Task: estimate the DFT-r2SCAN result for the LaRuBN (110) surface (P4/nmm) (outermost layer Ru, subsurface LaBN and, on the other side, outermost layer LaBN, subsurface Ru).
Answer: mean surface energy 1.33 J/m² and mean tensile surface stress averaged over directions 1.9 N/m

Q: What does DFT-r2SCAN give for the Sr₃In₅ (001) surface (Cmcm) (outermost layer SrIn, subsurface Sr and, on the other side, outermost layer Sr, subsurface In)?
A: The mean surface energy is 0.64 J/m² and the mean tensile surface stress averaged over directions is 0.4 N/m.

Q: What does DFT-r2SCAN give for the Co₆GaAl₅ (010) surface (Cmmm) (outermost layer Co₂GaAl, subsurface Co₂Al₂ and, on the other side, outermost layer Co₂Al₂, subsurface Co₂Al₂)?
A: The mean surface energy is 2.16 J/m² and the mean tensile surface stress averaged over directions is 2.5 N/m.

Q: What does DFT-r2SCAN give for the RuSi₂ (001) surface (Cmce) (outermost layer a half-occupied layer of Si, subsurface 2 Ru and, on the other side, outermost layer a half-occupied layer of Si, subsurface Ru)?
A: The mean surface energy is 2.08 J/m² and the mean tensile surface stress averaged over directions is 1.2 N/m.

Q: What does DFT-r2SCAN give for the ordered Na₅.₅Li₂.₅Ba₇N₃ (100) surface (F4̄3m) (outermost layer Ba, subsurface N and, on the other side, outermost layer 2 Na, subsurface 2 Li, Ba, 4 Na and 2 Li)?
A: The mean surface energy is 0.28 J/m² and the mean tensile surface stress averaged over directions is 0.1 N/m.

Q: What does DFT-r2SCAN give for the (001) surface of BaIr2GaP (I4mm) (ending in half a plane of Ba over P and, on the other side, ending in half a plane of Ba over Ga)?
A: The mean surface energy is 0.79 J/m² and the mean tensile surface stress averaged over directions is 0.8 N/m.

Task: estimate the DFT-r2SCAN result for the SrRu₄Sb₁₂ (110) surface (Im3̄) (outermost layer a half-occupied layer of Sb, subsurface Ru₂Sb₂ and, on the other side, outermost layer a half-occupied layer of Sb, subsurface Sb).
Answer: mean surface energy 1.03 J/m² and mean tensile surface stress averaged over directions 0.3 N/m

Task: estimate the DFT-r2SCAN result for the Ti₅NbPt₂ (100) surface (P4̄m2) (outermost layer TiNbPt, subsurface Ti and, on the other side, outermost layer Ti, subsurface Ti₂Pt).
Answer: mean surface energy 2.31 J/m² and mean tensile surface stress averaged over directions 2.2 N/m

Q: What does r2SCAN+rVV10 give for the In₅SnSb₃Te (203) surface (P1) (outermost layer In₅SnSb₃Te, subsurface In₅SnSb₃Te)?
A: The mean surface energy is 0.53 J/m² and the mean tensile surface stress averaged over directions is 0.4 N/m.

Q: What does r2SCAN+U give for the Mg₂FeNbO₆ (112̄0) surface (R3) (outermost layer O, subsurface O, O and Mg₂FeNb)?
A: The mean surface energy is 1.49 J/m², the filled surface states above valence top is 0.83 eV and the mean tensile surface stress averaged over directions is 1.2 N/m.

Q: What does r2SCAN+rVV10 give for the Cu₂HgSnTe₂S₂ (110) surface (C2) (outermost layer Hg, subsurface Te and, on the other side, outermost layer S, subsurface Cu, S and Sn)?
A: The mean surface energy is 0.57 J/m² and the mean tensile surface stress averaged over directions is 0.7 N/m.

Task: estimate the DFT-r2SCAN result for the Mo₆Co₇ (0001) surface (R3̄m) (outermost layer 3 Co, subsurface Mo and, on the other side, outermost layer Mo, subsurface Co).
Answer: mean surface energy 2.88 J/m² and mean tensile surface stress averaged over directions 2.2 N/m

Task: estimate the DFT-r2SCAN result for the YNi₂Al₃ (101̄0) surface (P6/mmm) (outermost layer 2 Al, subsurface Ni and, on the other side, outermost layer Ni, subsurface Y).
Answer: mean surface energy 1.75 J/m² and mean tensile surface stress averaged over directions 1.1 N/m

Q: What does DFT-r2SCAN give for the ErFe₂Si₂ (001) surface (I4/mmm) (outermost layer Er, subsurface Si and, on the other side, outermost layer Si, subsurface 2 Fe)?
A: The mean surface energy is 2.05 J/m² and the mean tensile surface stress averaged over directions is 0.6 N/m.

Task: estimate the DFT-r2SCAN result for the Ge₇Si₂₅ (001) surface (P1) (outermost layer Ge₃Si, subsurface 4 Si and, on the other side, outermost layer GeSi₃, subsurface GeSi₃ and 4 Si).
Answer: mean surface energy 1.56 J/m² and mean tensile surface stress averaged over directions 0.8 N/m

Q: What does DFT-r2SCAN give for the (10-11) surface of Zr2Co3Sn2 (R3m) (ending in Zr over Co, Sn, Co, Zr and Co and, on the other side, ending in Sn over Co, Zr, Co, Sn and Co)?
A: The mean surface energy is 1.86 J/m² and the mean tensile surface stress averaged over directions is 1.5 N/m.

Task: estimate the DFT-r2SCAN result for the ordered CuIn₀.₇₅Al₀.₂₅Se₂ (001) surface (P1) (outermost layer Cu, subsurface Se and, on the other side, outermost layer Se, subsurface In and Se).
Answer: mean surface energy 0.42 J/m² and mean tensile surface stress averaged over directions 0.2 N/m

Task: estimate the DFT-r2SCAN result for the TmNi₄Cd (110) surface (F4̄3m) (outermost layer 2 Ni, subsurface TmNi₂Cd and, on the other side, outermost layer TmNi₂Cd, subsurface 2 Ni).
Answer: mean surface energy 1.99 J/m² and mean tensile surface stress averaged over directions 1.3 N/m

Task: estimate the DFT-r2SCAN result for the CaPd₂P₂ (101) surface (I4/mmm) (outermost layer Ca, subsurface Pd and, on the other side, outermost layer Pd, subsurface P).
Answer: mean surface energy 1.05 J/m² and mean tensile surface stress averaged over directions 0.9 N/m

Task: estimate the DFT-r2SCAN result for the (001) surface of Cu2MnAlSe4 (I-4) (ending in half a plane of CuMn over 2 Se).
Answer: mean surface energy 0.66 J/m² and mean tensile surface stress averaged over directions 0.1 N/m

Task: estimate the DFT-r2SCAN result for the NaAuIn₂ (001) surface (Cmcm) (outermost layer NaAu, subsurface In and, on the other side, outermost layer In, subsurface In).
Answer: mean surface energy 0.80 J/m² and mean tensile surface stress averaged over directions 0.2 N/m

Task: estimate the DFT-r2SCAN result for the (10-10) surface of La6FeGe2S14 (P3) (ending in half a plane of Fe over S).
Answer: mean surface energy 0.66 J/m² and mean tensile surface stress averaged over directions 0.3 N/m

Task: estimate the DFT-r2SCAN result for the ordered ScRh₂In₀.₅Al₀.₅ (001) surface (P4/mmm) (outermost layer ScIn, subsurface 2 Rh and, on the other side, outermost layer 2 Rh, subsurface ScAl).
Answer: mean surface energy 2.12 J/m² and mean tensile surface stress averaged over directions 2.8 N/m

Q: What does DFT-r2SCAN give for the V₃GaC₂ (101̄1) surface (P6₃/mmc) (outermost layer Ga (out of GaC), subsurface V, V, C (out of GaC), V, C, GaC and V and, on the other side, outermost layer V, subsurface C, Ga (out of GaC), V, V, V, C (out of GaC) and C)?
A: The mean surface energy is 2.23 J/m² and the mean tensile surface stress averaged over directions is 2.7 N/m.

Q: What does r2SCAN+rVV10 give for the ordered Mg₀.₅Cd₀.₅Te (113̄) surface (Cm) (outermost layer MgCdTe₂, subsurface MgCdTe₂)?
A: The mean surface energy is 0.42 J/m² and the mean tensile surface stress averaged over directions is 0.3 N/m.

Task: estimate the DFT-r2SCAN result for the (111) surface of MnInCr4S8 (F-43m) (ending in Mn over 3 S and, on the other side, ending in Cr over In).
Answer: mean surface energy 0.81 J/m² and mean tensile surface stress averaged over directions 0.9 N/m

Task: estimate the DFT-r2SCAN result for the LaMg₁₁Ag (110) surface (C2/m) (outermost layer Mg, subsurface Mg₃Ag and, on the other side, outermost layer Mg, subsurface LaMg₄).
Answer: mean surface energy 0.86 J/m² and mean tensile surface stress averaged over directions 0.4 N/m

Task: estimate the DFT-r2SCAN result for the Tm₂ReB₆ (010) surface (Pbam) (outermost layer B, subsurface TmB and, on the other side, outermost layer B, subsurface B).
Answer: mean surface energy 2.77 J/m² and mean tensile surface stress averaged over directions 1.0 N/m

Task: estimate the DFT-r2SCAN result for the (111) surface of LaCr2Al20 (Fd-3m) (ending in 3 Al over CrAl3 and, on the other side, ending in La over 3 Al).
Answer: mean surface energy 1.02 J/m² and mean tensile surface stress averaged over directions 2.4 N/m

Task: estimate the r2SCAN+U result for the Cs₂KCoF₆ (001) surface (Immm) (outermost layer a half-occupied layer of Cs, subsurface F).
Answer: mean surface energy 0.43 J/m², filled surface states above valence top 0.21 eV and mean tensile surface stress averaged over directions 0.2 N/m

Task: estimate the DFT-r2SCAN result for the DyIr₂B₂ (001) surface (Fddd) (outermost layer DyB₂, subsurface 2 Ir and, on the other side, outermost layer 2 Ir, subsurface DyB₂).
Answer: mean surface energy 2.14 J/m² and mean tensile surface stress averaged over directions 2.6 N/m

Task: estimate the DFT-r2SCAN result for the (0001) surface of Pt3CuAg2 (P-3m1) (ending in Ag over Pt and Ag and, on the other side, ending in Pt over Cu).
Answer: mean surface energy 1.23 J/m² and mean tensile surface stress averaged over directions 3.2 N/m